Co2Rh4GaAl (space group R-3m) by r2SCAN → crystallographic density D_x 9.96 g/cc, E_compound − E_competing phases 30 meV per atom, cohesive energy per atom 5.16 eV/atom, DOS at E_F 1.30 per eV per atom
BiMnSe2Cl (space group #12) by r²SCAN+rVV10 → crystallographic density D_x 6.13 g/cc, E_compound − E_competing phases 15 meV per atom, cohesive energy per atom 3.44 eV/atom
PbF4 (space group I4/mmm) by r2SCAN → crystallographic density D_x 6.40 g/cc, E_compound − E_competing phases 20 meV per atom, cohesive energy per atom 3.31 eV/atom; vs lab value: density = 6.7 g/cm³ (293 K), cohesive energy = 3.02 eV per atom (heats of formation)
dithallium tritelluride (space group #71) by r²SCAN+rVV10 → crystallographic density D_x 7.73 g/cc, E_compound − E_competing phases 13 meV per atom, cohesive energy per atom 2.65 eV/atom; vs lab value: Tl2Te3 (monoclinic, Cc): density = 7.988 g/cm³ (X-ray density, X-ray diffraction)
Cs3Ba2SbBr4 (space group R-3m) by r²SCAN+rVV10 → crystallographic density D_x 4.14 g/cc, E_compound − E_competing phases 40 meV per atom, cohesive energy per atom 3.48 eV/atom
OH2SCl4 (space group #1) by r²SCAN+D3 → crystallographic density D_x 2.02 g/cc
HfMoSb4 (space group #8) by PBE → crystallographic density D_x 9.02 g/cc, E_compound − E_competing phases -3 meV per atom, cohesive energy per atom 4.12 eV/atom, DOS at E_F 0.14 per eV per atom
lithium tetrafluoroborate (space group #88) by r2SCAN → crystallographic density D_x 2.42 g/cc, E_compound − E_competing phases 33 meV per atom, cohesive energy per atom 5.02 eV/atom; vs lab value: LiBF4 (P3121): density = 1.967 g/cm³